Q: What does harmonic transition-state theory on RPBE//rev-vdW-DF2 give for the dissociation of adsorbed Al(C2H5)3I into adsorbed Al(C2H5)3 and I on the Al/Sc-terminated Al3Sc(111) surface?
A: The log10(k_f/s⁻¹) at 200 °C is 9.8, the log10(k_f/s⁻¹) at 300 °C is 10.1, the log10(k_f/s⁻¹) at 400 °C is 10.4 and the log10 of the reverse reaction rate per site in s⁻¹ at unit coverages and 300 °C is 9.0.

Task: estimate the B2GP-PLYP-D3(BJ)//ωB97X-D3(BJ) result for the gas-phase dissociative electron attachment e⁻ + Si(NMe2)3(OH) → Si(NMe2)3⁻ + OH (remark: not checked against measurements).
Answer: reaction threshold energy from thermochemistry at 0 K 4.75 eV

Q: What does ωB97M-V//r2SCAN+rVV10 give for CHF3 adsorbed on bare Ge(100), with buckled dimers (p(2×2)) (coverage 0.78 per nm², intact) (remark: the same calculation in r2SCAN+rVV10 missed its lab check)?
A: The ΔE_ads (negative means binding) is -0.30 eV.

Task: estimate the r²SCAN result for an O atom (bonded to 1 In and 3 Zn; 2.87 Å from the defect) at interstitial H (charge +1; as a hydroxyl; nearest metals Ga at 2.4 Å, Zn at 2.6 Å, Zn at 2.7 Å, Zn at 2.8 Å and Ga at 3.2 Å) in amorphous multicomponent oxide with In, Ga and Zn cations in a mole ratio of 1:3:6 (remark: such values missed their lab check; a learned potential made the glass).
Answer: NQCC C_Q for ¹⁷O 1.99 MHz and asymmetry parameter η of the electric field gradient tensor 0.72

Q: What does B2GP-PLYP-D3(BJ)//ωB97X-D3(BJ) give for the gas-phase dissociative ionization e⁻ + VO(OiPr) → VO + OiPr⁺ (rearranged) + 2 e⁻ (remark: not checked against measurements)?
A: The reaction threshold energy from thermochemistry at 0 K is 9.67 eV.

Task: estimate the RPBE//rev-vdW-DF2 result for Si(CH3)(N(C(CH3)(NCH3))(CH3))(ads) on cobalt (0001) (remark: the same calculation in rev-vdW-DF2 missed its lab check).
Answer: formation energy w.r.t. CH4(g) + NH3(g) + SiH4(g) + H2(g) 5.30 eV

Task: estimate the PBE0-D3(BJ)/SMD//B3LYP-D4 result for the aqueous cleavage of the Si-H bond of SiH(SiH3)2-H (a cluster model of silicon) by HF with acetic acid (3 further explicit waters, etchant at 1 mol/L, its parts already together, associative path) (remark: this method missed its lab check; the change with temperature is unreliable).
Answer: lg(k/s⁻¹) per bond from Eyring theory at 80 °C and c(preassociated etchant) = 1 mol/L -1.2

Task: estimate the r2SCAN+rVV10 result for a single H atom adsorbed on a suspended h-BN monolayer (remark: such values missed their lab check).
Answer: (+1/0) thermodynamic transition level above the valence band edge 1.97 eV, absolute (+1/0) transition level (vacuum level = 0) -4.07 eV, (0/−1) thermodynamic transition level above the valence band edge 2.38 eV and absolute (0/-1) transition level (vacuum level = 0) -3.66 eV

Q: What does ωB97X-D3(BJ) give for gaseous ZrCl3⁻ (singlet, anion of: zirconium trichloride) (remark: a ground state's spin is unsure)?
A: The harmonic vibrational frequency of mode 2 of 6 (ascending order) is 69 cm^-1, the harmonic vibrational frequency of mode 3 of 6 (ascending order) is 80 cm^-1, the harmonic vibrational frequency of mode 4 of 6 (ascending order) is 290 cm^-1, the harmonic vibrational frequency of mode 5 of 6 (ascending order) is 332 cm^-1 and the harmonic vibrational frequency of mode 6 of 6 (ascending order) is 360 cm^-1.

Task: estimate the rev-vdW-DF2 result for H2O_ads → OH_ads + H_ads on silicon-terminated TiSi2(111) with the C54 structure (remark: not checked against measurements).
Answer: reaction energy with each species adsorbed separately -0.78 eV

Q: What does RPBE on rescaled rev-vdW-DF2 geometries give for subsurface hydrogen occupying an interstitial position in Cu(111) (2.0 H atoms/nm², most stable site up to 2.15 Å deep) (remark: the same calculation in rev-vdW-DF2 missed its lab check on pure metals)?
A: The energy change per hydrogen atom absorbed from H2 gas (negative if energy is released) is 0.60 eV and the energy relative to adsorbed H is 0.67 eV.

Task: estimate the PBEsol on r2SCAN+rVV10 geometries result for TiO2 crystallized in the anatase phase ((112) film at -1% biaxial strain, space group C2/c, the ideal anatase cell's axes a ≤ b) (remark: this method missed its lab check).
Answer: electronic contribution to the permittivity along a 6.88, high-frequency dielectric constant along b 6.88 and c-axis electronic dielectric constant 6.27

Task: estimate the r2SCAN ΔSCF on r2SCAN+rVV10 geometries result for a C atom (in C6H13S; bonded to 2 H and 2 C; C-C 1.52 to 1.53 Å) of reacted HexSH (split into C6H13S (on Mo) and H (on Mo)) on half-monolayer (2×1) phase of O in triply coordinated sites on Mo(110) (coverage 0.89 per nm²) (remark: its lab check passed, but had no case like this; other products may be lower).
Answer: C 1s binding energy (referenced to the Fermi level, calibrated to one measured line) 284.96 eV

Task: estimate the LDA result for Zn-Hf co-doped wurtzite GaN with 8.33% Zn and 8.33% Hf on the cation sites (stress-free, one quasi-random Ga40Zn4Hf4N48 cell) (remark: not checked against measurements).
Answer: static dielectric tensor component ε_11 = ε_22 at constant strain (3 ∥ c) 10.36 and static dielectric tensor component ε_33 at fixed strain 12.65

Task: estimate the r2SCAN+rVV10 result for a shorted capacitor of polar (Pca21) HfO2 (001) between N-ended VN(111) electrodes (8 cation planes thick, rock-salt VN strained to fit the film, abrupt single-domain model, polarization counted from cubic fluorite) (remark: not checked against measurements).
Answer: avg. out-of-plane polar cation–anion offset (bulk) 0.29 Å

Task: estimate the r2SCAN+rVV10 result for the reaction Cr(acac)2* + Hacac(g) → Cr(acac)3* + H* (on O) at a top Cr atom (originally bonded to 5 O) on clean Cr2O3(01-12) surface (1.32 nm² cell) (remark: not checked against measurements; a state may be metastable; crowded by its periodic images).
Answer: energy change on ligand uptake -1.40 eV

Task: estimate the ωB97M-V/C-PCM//B3LYP-D4 result for the aqueous cleavage of the Si-O bond of Si(CH3)2-O in the ring Si(CH3)2O(SiH2O)2 (a cluster model of a low-k organosilicate) by OH⁻ (3 further explicit waters, etchant at 1 mol/L, associative path) (remark: this method missed its lab check).
Answer: Gibbs free energy of the reactant complex relative to the separated reactants at 25 °C 42.1 kJ/mol, ΔG‡(TS1) vs. separated reactants (Si–O formation, 25 °C) 59.2 kJ/mol, G(adduct intermediate) − G(separated reactants) at 25 °C 39.9 kJ/mol, ΔG of TS2 vs. separated reactants (Si–O cleavage, 25 °C) 42.3 kJ/mol and ΔG of the product complex vs. separated reactants (25 °C) -17.3 kJ/mol

Q: What does HSE give for H_i at the SiO2/Al0.25Ga0.75N interface for both polarities of Al0.25Ga0.75N (4.8 Å into the Al0.25Ga0.75N from interface 2, the N face, (000-1), of Al0.25Ga0.75N against SiO2, bonded to 1 N at charge +1, bonded to 2 Al + 1 Ga at charge -1) (remark: one site in one model)?
A: The total spin magnetization in charge state -1 is 0.00 μ_B, the distance from the H atom to its nearest bonded neighbor, Al, in the -1 charge state is 1.731 Å and the IAO charge on the hydrogen atom (q = -1) is -0.29 e.

Task: estimate the rev-vdW-DF2 result for rhombohedral O1 Zr3 (R-3c) (remark: not checked against measurements).
Answer: formation free energy at 200 °C including harmonic vibrational contributions, with solid Zr and O2 gas at 1 bar as reference states -1.352 eV per atom, formation free energy at 300 °C including harmonic vibrational contributions, with solid Zr and O2 gas at 1 bar as reference states -1.324 eV per atom and formation free energy at 400 °C including harmonic vibrational contributions, with solid Zr and O2 gas at 1 bar as reference states -1.296 eV per atom

Task: estimate the HSE06 (partly with r2SCAN force constants) + T-matrix and Boltzmann transport result for a Ru atom occupying a C lattice site in 3C-carborundum (F-43m) (neutral) (remark: the same calculation in r2SCAN missed its lab check; may not be converged in the phonon mesh; from a small supercell, whose images affect the defect strongly).
Answer: κ_ph (T = 300 K, n_def = 1 × 10¹⁷ cm⁻³) 538 W/(m K), lattice thermal conductivity κ_L (300 K, 1e18 defects/cm³) 520 W/(m K), lattice thermal conductivity at 300 K for a defect concentration of 1 × 10¹⁹ cm⁻³ 426 W/(m K) and κ_latt(300 K) at a defect concentration of 1×10²⁰ cm⁻³ 202 W/(m K)

Q: What does r2SCAN + Landauer transport give for the CsCl-type NiAl(110) / C11b WSi2(110) junction (listed from the bottom up, matched at 8:5 surface cells, strained by up to 1.6%, each crystal's close-packed rows turned from the last one's by 24°) (remark: this method missed its lab check on sharp joins of pure metals; an idealized interface; sensitive to the cell, as the crystal has few channels)?
A: The specific resistance is 9.47 fΩ m², the avg. electron reflectance as seen from the bottom NiAl side is 93.0 %, the average reflection probability of electrons arriving from the overlying WSi2 is 45.2 % and the area-normalized Landauer conductance is 0.07298 ×10¹⁵ S/m².

Q: What does CCSD(T)//ωB97X-D3(BJ) give for the protolytic elimination of H2 from SiH3N(CH3)2 + HCl to form SiH2ClN(CH3)2 in the gas phase (remark: the same calculation in ωB97M-V missed its lab check on activation energies)?
A: The Δ‡H at 298 K (singlet PES, referenced to separated reactants) is 120.4 kJ/mol.

Task: estimate the DD-PBE0 result for interstitial O2 in amorphous In-Zn-O (In:Zn = 1:5) (remark: a learned potential made the glass; not checked against measurements, and a related check on crystals missed).
Answer: standard deviation of the defect transition level between charge states -1 and -2 across sites neighbouring voids 0.47 eV

Q: What does r2SCAN+rVV10//rev-vdW-DF2 give for the IrCl(CO)3* → IrCl(CO)2* + CO* step on the Si-terminated IrSi(011) surface, indexed with b < a < c (remark: this method puts whole depositions too far uphill)?
A: The reaction energy with each species adsorbed separately is -0.60 eV.